DFT (PBEsol) run on KLaSSe (R3m), (11-20) surface, 8.6 Å film finished: theoretical smallest direct gap = 2.355 eV
DFT (r2SCAN) run on SrOsO3 (C2/m), (001) surface, 4.1 Å film finished: theoretical smallest direct gap = 0.342 eV